Computed values

GGA-PBEsol gives As1 Be2 Ge2 P3 (#5) a computed band gap of 0.64 eV. MACE-MPA-0+D3(BJ) (machine-learned potential) predicts that magnesium selenate (MgSeO4) (#82) has a lowest optical phonon at the zone centre (negative if imaginary) of 90.47 cm⁻¹. GGA-PBEsol predicts that Mg1 Pb2 Sn1 Te4 (#99) has a bulk modulus of 46 GPa. r²SCAN predicts that Al1 Ca1 Fe3 Zn1 (#10) has a density of 5.120 g/cm³, a mean distance to the nearest neighbour of 2.581 Å, a lattice constant a of 5.194 Å, a lattice constant b of 4.033 Å, a lattice constant c of 5.236 Å and a β of the conventional cell of 117.5 °. rMS-RPBEl gives In4PSb3 (R3m) (on the lattice of Ga4PSb3) a density of states within about 0.2 eV of the Fermi level of 0.032 states/eV per atom. r²SCAN predicts that NaYRuH6 (F-43m) has a density of 4.253 g/cm³, a mean distance to the nearest neighbour of 1.869 Å, a lattice constant a of 6.994 Å and a mean distance from the Na site to its 12 nearest neighbours of 2.473 Å. AM05 gives In2 Ni9 Sb1 (#164) (remark: doubtful: it includes the strain energy of another functional's geometry) an energy of formation of -0.14 eV per atom. GGA-PBEsol predicts that iron diboride (FeB2) (#191) has a net moment of 0.21 μB per atom. r²SCAN gives CoMn3B2 (Fmm2) a density of 7.369 g/cm³, a mean distance to the nearest neighbour of 2.157 Å, a lattice constant a of 4.248 Å, a lattice constant b of 7.184 Å, a lattice constant c of 7.247 Å and a mean distance from the Co site to its 15 nearest neighbours of 2.510 Å. vdW-DF2 gives ZrVSe2Te2 (P3m1) a computed band gap of 0.00 eV. r²SCAN gives Cd2PbS2Te (P3m1) (on the lattice of Cd2HgS2Te) a lowest optical phonon at the zone centre (negative if imaginary) of -25.43 cm⁻¹. r²SCAN gives HfZr2TiO8 (Cmm2) a bulk modulus of 223 GPa. HSE predicts that Al1 As1 P1 Sb1 (#115) has a volume of 26.2 Å³ per atom. BEEF-vdW gives N1 O1 Ta1 (#109) (+1.5% biaxial strain in the (001) plane) an energy relative to the unstrained cell of 6.891 meV/atom and a mean in-plane stress, positive in tension of 5.543 GPa. HSE predicts that C1 Ge2 Pb3 (#119) has a density of states within about 0.2 eV of the Fermi level of 0.206 states/eV per atom, a shear modulus (Hill average) of 26.86 GPa, a Young's modulus (Hill average) of 68.96 GPa, an elastic constant C11 of 90.48 GPa, an elastic constant C12 of 30.77 GPa and an elastic constant C13 of 39.66 GPa. GGA-PBEsol gives BaCaBiH (P-6m2) an energy of formation of -0.78 eV per atom.